[LAK with a full core hole on r2SCAN geometries] low-density non-crystalline InGaZnO4 (mass density 4.75 g/cm³), O atom (neighbours Ga at 1.89 Å (which has 5 O), Zn at 1.97 Å (4 O), In at 2.04 Å (5 O)), defect-free, melt-quenched sample 7, broadened by 1 eV, energy scale aligned to the experimental peak of ZnO (remark: such values missed their lab check; a learned potential made the glass): E_peak (O K-edge XAS, peak 5 of 5) = 544.6 eV